{"compound": "dissociation of adsorbed CH3C(C)C(CH2)(CH3)O into adsorbed CH3C(C)C(CH)(CH3)O and H on Ru(0001)", "method": "RPBE//rev-vdW-DF2", "barrier height from the adsorbed reactant to the transition state [eV]": 0.63}
{"compound": "cyclo[CH(CH2CH3)CH2CH2CH2CH2]_ads → cyclo[C(CH2CH3)CH2CH2CH2CH2]_ads + H_ads at the rhodium (211) surface", "method": "RPBE//rev-vdW-DF2", "remark": "the reactant is unbound in this method, so this means little", "barrier height from the adsorbed reactant to the transition state [eV]": 0.71}
{"compound": "CH2CHN(CH2)CH2(a) → CH2CHNCH2(a) + CH2(a) at the Si-terminated NiSi2(111) surface", "method": "r2SCAN+rVV10//rev-vdW-DF2", "remark": "the same calculation in rev-vdW-DF2 missed its lab check", "barrier height from the adsorbed reactant to the transition state [eV]": 1.48}
{"compound": "CH3N(CH3)CH2CH2NCH3(ads) → CH3N(CH3)CH2CHNCH3(ads) + H(ads) on NiSi(111) with mixed Ni/Si termination", "method": "r2SCAN+rVV10//rev-vdW-DF2", "remark": "the same calculation in rev-vdW-DF2 missed its lab check", "barrier height from the adsorbed reactant to the transition state [eV]": 1.16}